Simulation summary

1. Ag2BaGeS4 [I222], (001) surface, 8.0 Å slab: DFT-r2SCAN γ_surf 0.35 J/m²
2. Ga2S3 (gallium sulfide) [Cm], (010) surface, 5.5 Å slab: DFT-PBEsol γ_surf 0.49 J/m²
3. L12 Pd3Ti, (311) surface, 4.7 Å slab: DFT-r2SCAN γ_surf 1.90 J/m²
4. NaLiO2 [P63/mmc], (11-20) surface, 6.6 Å film: WC (remark: doubtful: it includes the strain energy of another functional's geometry) γ_surf 0.84 J/m²
5. U2Pd2Sn intermetallic [P4/mbm], (100) surface, 7.4 Å slab: PET-OMat-S (machine-learned potential) γ_surf 1.25 J/m²
6. Sc3Ir2Cu intermetallic [P4/mmm], (110) surface, 4.4 Å slab: DFT-PBEsol γ_surf 1.56 J/m²
7. NdCoSi3 [I4mm], (100) surface, 8.1 Å film: DFT-PBEsol γ_surf 1.55 J/m²
8. PtPd8As2 (platinum palladium arsenide) [C2/m], (110) surface, 3.8 Å slab: DFT (LDA) (remark: doubtful: it includes the strain energy of another functional's geometry) γ_surf 1.80 J/m²
9. HfTaNb intermetallic [I4mm], (100) surface, 8.4 Å slab: WC (remark: doubtful: it includes the strain energy of another functional's geometry) γ_surf 2.28 J/m²
10. CN2Ti6 [P42/mnm], (001) surface, 18.2 Å slab: PET-MAD-S 1.6 (machine-learned potential) γ_surf 2.86 J/m²
11. Mg2AuSn intermetallic [P4/mmm], (110) surface, 13.8 Å slab: DFT (LDA) (remark: doubtful: it includes the strain energy of another functional's geometry) γ_surf 0.84 J/m²
12. Fe2Pd3Au intermetallic [P4/mmm], (110) surface, 5.8 Å slab: DFT-PBEsol γ_surf 1.90 J/m²
13. Ti2VMo2 intermetallic [R-3m], (0001) surface, 18.0 Å slab: DFT-PBEsol γ_surf 2.52 J/m²
14. Pb3Se2Sn2Te3 [R3m], (11-20) surface, 8.8 Å slab: DFT-r2SCAN γ_surf 0.24 J/m²
15. HfV2B6 (hafnium vanadium boride) [P6/mmm], (10-10) surface, 4.6 Å slab: mBEEF (remark: doubtful: it includes the strain energy of another functional's geometry) γ_surf 3.69 J/m²
16. Hf4SnGe (hafnium tin germanide) [P4/mcc], (101) surface, 8.4 Å slab: DFT (LDA) (remark: doubtful: it includes the strain energy of another functional's geometry) γ_surf 2.07 J/m²